DFT results

With r²SCAN, we obtain for monoclinic In2Ba2Ge [C2/m] a 4s orbital population per Ge atom (occupied states) of 1.4, a normalized first moment of the occupied Ge 4s projected density of states about EF of -8.42 eV, a 4p orbital population per Ge atom (occupied states) of 3.4 and a normalized first moment of the occupied Ge 4p projected density of states about EF of -2.26 eV.
With r²SCAN, we obtain for orthorhombic Nb15Ta [Cmmm] a 5d orbital population per Ta atom (occupied states) of 3.9, a normalized first moment of the occupied Ta 5d projected density of states about EF of -1.67 eV, a 4d orbital population per Nb atom (occupied states) of 4.2 and a normalized first moment of the occupied Nb 4d projected density of states about EF of -1.64 eV.
With r2SCAN+rVV10, we obtain for Er5Sb3 [Pnma] a 5d orbital population per Er atom (occupied states) of 2.2, a normalized first moment of the occupied Er 5d projected density of states about EF of -2.08 eV, a 5s orbital population per Sb atom (occupied states) of 1.5, a normalized first moment of the occupied Sb 5s projected density of states about EF of -10.01 eV, a 5p orbital population per Sb atom (occupied states) of 3.7 and a normalized first moment of the occupied Sb 5p projected density of states about EF of -3.26 eV.
With r²SCAN, we obtain for Ca3NiSn4 [Pmmn] a 3d orbital population per Ni atom (occupied states) of 9.0, a normalized first moment of the occupied Ni 3d projected density of states about EF of -1.63 eV, a 5s orbital population per Sn atom (occupied states) of 1.6, a normalized first moment of the occupied Sn 5s projected density of states about EF of -7.38 eV, a 5p orbital population per Sn atom (occupied states) of 3.2 and a normalized first moment of the occupied Sn 5p projected density of states about EF of -2.66 eV.
With r²SCAN, we obtain for rhombohedral Rb3B12H12Cl [R-3m] a 4p orbital population per Rb atom (occupied states) of 6.0, an occupied Rb 4p band center relative to the valence band maximum of -8.92 eV, a 2p orbital population per B atom (occupied states) of 2.5, a 1s orbital population per H atom (occupied states) of 1.0, an occupied H 1s band center relative to the valence band maximum of -2.87 eV and a 3p orbital population per Cl atom (occupied states) of 5.8.
Calculations on tetragonal Rh9Co2Fe [P4/mmm] with r²SCAN yield a 3d orbital population per Fe atom (occupied states) of 6.4, a normalized first moment of the occupied Fe 3d projected density of states about EF of -3.54 eV, a 3d orbital population per Co atom (occupied states) of 7.5, a normalized first moment of the occupied Co 3d projected density of states about EF of -3.13 eV, a 4d orbital population per Rh atom (occupied states) of 8.2 and a normalized first moment of the occupied Rh 4d projected density of states about EF of -2.92 eV.
Calculations on rhombohedral In2Pt3Mg2 [R-3m] with r²SCAN yield a 5d orbital population per Pt atom (occupied states) of 9.2, a normalized first moment of the occupied Pt 5d projected density of states about EF of -3.32 eV, a 5s orbital population per In atom (occupied states) of 1.2, a normalized first moment of the occupied In 5s projected density of states about EF of -6.37 eV, a 5p orbital population per In atom (occupied states) of 2.4 and a normalized first moment of the occupied In 5p projected density of states about EF of -3.78 eV.
With r²SCAN, we obtain for Sn [I4/m] a 5s orbital population per Sn atom (occupied states) of 1.6, a normalized first moment of the occupied Sn 5s projected density of states about EF of -6.76 eV, a 5p orbital population per Sn atom (occupied states) of 2.4 and a normalized first moment of the occupied Sn 5p projected density of states about EF of -3.16 eV.
Calculations on tetragonal Ce2PoO2 [I4/mmm] with r²SCAN yield a 5d orbital population per Ce atom (occupied states) of 1.3, an occupied Ce 5d band center relative to the valence band maximum of -4.72 eV, a 4f orbital population per Ce atom (occupied states) of 1.2, an occupied Ce 4f band center relative to the valence band maximum of -0.64 eV, a 6p orbital population per Po atom (occupied states) of 4.6 and an occupied Po 6p band center relative to the valence band maximum of -2.76 eV.
With r²SCAN, we obtain for tetragonal BaLi4N2 [I4_1/amd] a 5p orbital population per Ba atom (occupied states) of 5.9, an occupied Ba 5p band center relative to the valence band maximum of -12.32 eV, a 2p orbital population per N atom (occupied states) of 4.8 and an occupied N 2p band center relative to the valence band maximum of -0.88 eV.
With r2SCAN+U, we obtain for monoclinic Ra2PuO10P2 [C2/m] a 2p orbital population per O atom (occupied states) of 4.9 and an occupied O 2p band center relative to the valence band maximum of -2.45 eV.
Calculations on Na2NiAlF7 [Imma] with r2SCAN+U yield a 3d orbital population per Ni atom (occupied states) of 8.1, an occupied Ni 3d band center relative to the valence band maximum of -1.56 eV, a 3p orbital population per Al atom (occupied states) of 0.5, an occupied Al 3p band center relative to the valence band maximum of -4.57 eV, a 2p orbital population per F atom (occupied states) of 5.7 and an occupied F 2p band center relative to the valence band maximum of -3.26 eV.
Calculations on orthorhombic Cu4Pd4La3 [Immm] with r²SCAN yield a 3d orbital population per Cu atom (occupied states) of 9.7 and a normalized first moment of the occupied Cu 3d projected density of states about EF of -2.85 eV.
Calculations on orthorhombic AlLa2 [Pnma] with r²SCAN yield a 5d orbital population per La atom (occupied states) of 2.3, a normalized first moment of the occupied La 5d projected density of states about EF of -1.44 eV, a 4f orbital population per La atom (occupied states) of 0.1, a normalized first moment of the occupied La 4f projected density of states about EF of -0.88 eV, a 3p orbital population per Al atom (occupied states) of 2.1 and a normalized first moment of the occupied Al 3p projected density of states about EF of -1.35 eV.
With r²SCAN, we obtain for monoclinic RuBi2LiO6 [P2_1/c] a 6s orbital population per Bi atom (occupied states) of 1.8, an occupied Bi 6s band center relative to the valence band maximum of -8.92 eV, a 6p orbital population per Bi atom (occupied states) of 1.3, an occupied Bi 6p band center relative to the valence band maximum of -4.53 eV, a 4d orbital population per Ru atom (occupied states) of 5.6 and an occupied Ru 4d band center relative to the valence band maximum of -4.39 eV.
Calculations on orthorhombic Co2MgY6 [Immm] with r²SCAN yield a 4d orbital population per Y atom (occupied states) of 2.2, a normalized first moment of the occupied Y 4d projected density of states about EF of -1.26 eV, a 3d orbital population per Co atom (occupied states) of 7.9 and a normalized first moment of the occupied Co 3d projected density of states about EF of -1.76 eV.
Calculations on tetragonal SnSc4Se3 [I4/mmm] with r²SCAN yield a 3d orbital population per Sc atom (occupied states) of 1.9, a normalized first moment of the occupied Sc 3d projected density of states about EF of -3.04 eV, a 5s orbital population per Sn atom (occupied states) of 1.4, a normalized first moment of the occupied Sn 5s projected density of states about EF of -8.10 eV, a 5p orbital population per Sn atom (occupied states) of 3.4 and a normalized first moment of the occupied Sn 5p projected density of states about EF of -2.34 eV.
Calculations on rhombohedral Zn2Pd4ScY [R-3m] with r²SCAN yield a 3d orbital population per Zn atom (occupied states) of 10 and a normalized first moment of the occupied Zn 3d projected density of states about EF of -7.29 eV.
With r²SCAN, we obtain for monoclinic SnAgLa2 [P2_1/m] a 5s orbital population per Sn atom (occupied states) of 1.4, a normalized first moment of the occupied Sn 5s projected density of states about EF of -7.24 eV, a 5p orbital population per Sn atom (occupied states) of 3.1 and a normalized first moment of the occupied Sn 5p projected density of states about EF of -1.72 eV.
Calculations on LaRh2As2 [C2/m] with r²SCAN yield a 5d orbital population per La atom (occupied states) of 2.0, a normalized first moment of the occupied La 5d projected density of states about EF of -2.95 eV, a 4f orbital population per La atom (occupied states) of 0.2, a normalized first moment of the occupied La 4f projected density of states about EF of -2.04 eV, a 4d orbital population per Rh atom (occupied states) of 8.3 and a normalized first moment of the occupied Rh 4d projected density of states about EF of -2.90 eV.
With r²SCAN, we obtain for hexagonal NbSnS2 [P-6m2] a 5s orbital population per Sn atom (occupied states) of 1.8, a normalized first moment of the occupied Sn 5s projected density of states about EF of -6.60 eV, a 5p orbital population per Sn atom (occupied states) of 1.9, a 4d orbital population per Nb atom (occupied states) of 4.1, a 3p orbital population per S atom (occupied states) of 4.5 and a normalized first moment of the occupied S 3p projected density of states about EF of -3.90 eV.
Calculations on hexagonal AuTi6As2 [P-62m] with r²SCAN yield a 4p orbital population per As atom (occupied states) of 3.9 and a normalized first moment of the occupied As 4p projected density of states about EF of -4.12 eV.
With r2SCAN+rVV10, we obtain for orthorhombic calcium chlorite (Ca(ClO2)2) [Ccce] a 3p orbital population per Cl atom (occupied states) of 3.5, an occupied Cl 3p band center relative to the valence band maximum of -5.65 eV, a 2p orbital population per O atom (occupied states) of 4.7 and an occupied O 2p band center relative to the valence band maximum of -3.81 eV.
With r²SCAN, we obtain for cubic CaBa4Sb3O12 [Im-3m] a 2p orbital population per O atom (occupied states) of 5.1 and a normalized first moment of the occupied O 2p projected density of states about EF of -5.06 eV.
Calculations on monoclinic C5H4O2N2 [P2_1] with r2SCAN+rVV10 yield a 2p orbital population per N atom (occupied states) of 3.5 and an occupied N 2p band center relative to the valence band maximum of -3.94 eV.
With r²SCAN, we obtain for rhombohedral RuLa2Ca [R-3m] a 5d orbital population per La atom (occupied states) of 2.2, a normalized first moment of the occupied La 5d projected density of states about EF of -1.60 eV, a 4f orbital population per La atom (occupied states) of 0.2, a normalized first moment of the occupied La 4f projected density of states about EF of -1.55 eV, a 4d orbital population per Ru atom (occupied states) of 7.5 and a normalized first moment of the occupied Ru 4d projected density of states about EF of -1.81 eV.
Calculations on C28H22Cl2N2 [P-1] with r2SCAN+rVV10 yield a 3p orbital population per Cl atom (occupied states) of 5.7 and an occupied Cl 3p band center relative to the valence band maximum of -1.37 eV.
With r2SCAN+rVV10, we obtain for triclinic GeAsP [P1] a 4s orbital population per Ge atom (occupied states) of 1.5, an occupied Ge 4s band center relative to the valence band maximum of -8.26 eV, a 4p orbital population per Ge atom (occupied states) of 2.5, an occupied Ge 4p band center relative to the valence band maximum of -3.82 eV, a 4s orbital population per As atom (occupied states) of 1.7 and an occupied As 4s band center relative to the valence band maximum of -10.76 eV.
Calculations on hexagonal Co4GdB [P6/mmm] with r²SCAN yield a 2p orbital population per B atom (occupied states) of 2.7 and a normalized first moment of the occupied B 2p projected density of states about EF of -4.15 eV.
Calculations on tetragonal Zn4Ni15Mn [P4/mmm] with r²SCAN yield a 3d orbital population per Mn atom (occupied states) of 5.7, a normalized first moment of the occupied Mn 3d projected density of states about EF of -2.62 eV, a 3d orbital population per Ni atom (occupied states) of 8.9, a normalized first moment of the occupied Ni 3d projected density of states about EF of -1.93 eV, a 3d orbital population per Zn atom (occupied states) of 10 and a normalized first moment of the occupied Zn 3d projected density of states about EF of -7.29 eV.
Calculations on triclinic C20H16ClNO [P-1] with r2SCAN+rVV10 yield a 2p orbital population per C atom (occupied states) of 2.8, an occupied C 2p band center relative to the valence band maximum of -5.45 eV, a 1s orbital population per H atom (occupied states) of 0.7, an occupied H 1s band center relative to the valence band maximum of -6.53 eV, a 2p orbital population per O atom (occupied states) of 4.6 and an occupied O 2p band center relative to the valence band maximum of -4.59 eV.
Calculations on tetragonal Ga2Ru2SrC [P4/mmm] with r²SCAN yield a 4d orbital population per Ru atom (occupied states) of 7.2, a normalized first moment of the occupied Ru 4d projected density of states about EF of -2.87 eV, a 4s orbital population per Ga atom (occupied states) of 1.2, a normalized first moment of the occupied Ga 4s projected density of states about EF of -6.96 eV, a 4p orbital population per Ga atom (occupied states) of 2.2 and a normalized first moment of the occupied Ga 4p projected density of states about EF of -2.90 eV.